Simulation summary

rhombohedral Ni5Zn3Ge2 (R-3m), (11-20) surface; PET-MAD, on a structure that it relaxed and DFT didn't; hydrogen adatom adsorption energy E_ad predicted by an ML potential on its own relaxed structure: -0.57 eV; MLIP adsorption energy of CH3 (MLIP-relaxed structure): 0.70 eV; ΔE_ads(H) − ΔE_ads(CH3) (MLIP energies, MLIP-relaxed geometry): -1.26 eV